PET-OMat-S (machine-learned potential) predicts that a sheet of MoW3Te8 (remark: doubtful: the cell and its end members may not have kept one structure) has a mixing enthalpy ΔH_mix with respect to MoTe2 and WTe2 in the same 2D structure of -0.792 meV/atom.